According to r²SCAN+rVV10, C10H9ClN2O (P-1) has an elastic constant (C44) of 5.6 GPa, an elastic constant (C55) of 7.0 GPa, an elastic constant (C66) of 4.3 GPa, an elastic constant (C14) of 0.0 GPa, an elastic constant (C15) of -1.8 GPa and an elastic constant (C16) of 1.6 GPa.